[HSE06 on r2SCAN geometries] amorphous InGaZnO4, Ga atom (bonded to 4 O; 3.32 Å from the defect) at an O vacancy holding two H (charge +2; as one H on metal and a hydroxyl; the missing O was bonded to 3 In and 1 Zn; nearest metals In at 1.8 Å, Zn at 2.0 Å, In at 2.4 Å, In at 2.6 Å and Ga at 3.5 Å) (remark: such values missed their lab check; a learned potential made the glass; includes a lasting rearrangement of the glass; the sign means little, as η is near 1): C_Q(⁷¹Ga) = -15.5 MHz